Simulation summary

With DFT-r2SCAN, we obtain for the point defect N_O in YAG (Al5O12Y3) (remark: the spin is unsure) a local moment on the N atom (charge +1, in its PAW sphere) of 1.08 μB and a local moment on the N atom (charge 0, in its PAW sphere) of 0.54 μB.

Calculations on the point defect N_F in rutile F2Mg (space group No. 136) with DFT-r2SCAN (remark: the spin is unsure) yield a local moment on the N atom (charge +3, in its PAW sphere) of 0.63 μB, a local moment on the N atom (charge +1, in its PAW sphere) of 0.63 μB, a local moment on the N atom (charge 0, in its PAW sphere) of 1.20 μB and a local moment on the N atom (charge -1, in its PAW sphere) of 0.56 μB.

With r²SCAN+rVV10, we obtain for the point defect N_S in wurtzite CdS (remark: the spin is unsure; this charge state isn't settled) a local moment on the N atom (charge +3, in its PAW sphere) of 0.79 μB, a local moment on the N atom (charge +2, in its PAW sphere) of 0.35 μB and a local moment on the N atom (charge 0, in its PAW sphere) of 0.33 μB.

Calculations on the point defect N_i in ferroelectric LiNbO3 (space group No. 161) with DFT-r2SCAN (remark: the spin is unsure; a lower state may be missing; this charge state isn't settled) yield a local moment on the N atom (charge +2, in its PAW sphere) of 0.52 μB and a local moment on the N atom (charge 0, in its PAW sphere) of 0.42 μB.

With DFT-r2SCAN, we obtain for the point defect N_i in cubic O3SrTi (remark: the spin is unsure; a lower state may be missing; this charge state isn't settled) a local moment on the N atom (charge +2, in its PAW sphere) of 0.43 μB and a local moment on the N atom (charge 0, in its PAW sphere) of 0.49 μB.

With DFT-r2SCAN, we obtain for the point defect N_i in anatase O2Ti (space group No. 141) (remark: the spin is unsure; a lower state may be missing; this charge state isn't settled) a local moment on the N atom (charge +2, in its PAW sphere) of 0.52 μB.

Calculations on the point defect N_i in beta-Ga2O3 with DFT-r2SCAN (remark: the spin is unsure; a lower state may be missing) yield a local moment on the N atom (charge +1, in its PAW sphere) of 0.74 μB and a local moment on the N atom (charge 0, in its PAW sphere) of 0.47 μB.

With DFT-r2SCAN, we obtain for interstitial N in hexagonal La2O3 (space group P-3m1) (remark: the spin is unsure; a lower state may be missing) a local moment on the N atom (charge +1, in its PAW sphere) of 0.86 μB and a local moment on the N atom (charge 0, in its PAW sphere) of 0.46 μB.